Crystal & Space group & Theory & Result \\
\hline
Mg$_{3}$Rh$_{2}$ZnIn$_{3}$ & P-62m & r2SCAN & nearest neighbours (Rh–In) 2.72 Å; nearest neighbours (Zn–In) 2.80 Å; nearest neighbours (Mg–Rh) 2.88 Å \\
C$_{20}$H$_{24}$As$_{2}$Cl$_{2}$O$_{4}$S$_{4}$ & P-1 & r2SCAN+rVV10 & nearest neighbours (C–H) 1.08 Å; nearest neighbours (C–O) 1.35 Å; nearest neighbours (C–C) 1.39 Å; nearest neighbours (C–S) 1.85 Å; nearest neighbours (As–S) 2.21 Å; nearest neighbours (As–Cl) 2.31 Å \\